First-principles data

cubic ordered Al0.75In0.25As (space group P-43m) (-0.5% uniaxial strain along [110]) was studied in PBE+D3, where its E(ε) − E(0) equals 0.192 meV atom⁻¹ and its σ_uniaxial (tensile > 0) equals -0.481 GPa.
Within PET-OMat-S (machine-learned potential), rhombohedral Co3Ge2S2 (space group R-3m) (-1.2% uniaxial strain along [0001]) is found to have an E(ε) − E(0) of 1.154 meV atom⁻¹ and a σ_uniaxial (tensile > 0) of -2.237 GPa.
Within GFN1-xTB (tight binding), trigonal CoNi2Si6 (space group P-3m1) (+0.5% biaxial strain in the (0001) plane) is found to have an E(ε) − E(0) of 0.509 meV atom⁻¹ and a direction-averaged in-plane stress σip (positive for tension) of 0.939 GPa.
Within MACE-MPA-0 (machine-learned potential), orthorhombic ordered In0.75Ga0.25Se (space group Cmmm) (+3% uniaxial strain along [001], other dimensions held) is found to have an E(ε) − E(0) of 4.601 meV atom⁻¹ and a σ_uniaxial (tensile > 0) of 1.932 GPa.